| formula | method | remark | static dielectric constant |
|---|---|---|---|
| non-crystalline Al24.2Y6.1Si5.4Hf2.7O61.6 | r2SCAN | a learned potential made the glass | 9.83 |
| non-crystalline arsenic-selenium-sulfur (33 at.% As, 53 at.% Se and 14 at.% S) | r2SCAN | a learned potential made the glass | 10.2 |
| amorphous Ta89Sr11 oxide | r2SCAN | a learned potential made the glass | 20.5 |
| amorphous Ge57Si14La10Te19 oxide | r2SCAN | a learned potential made the glass | 9.89 |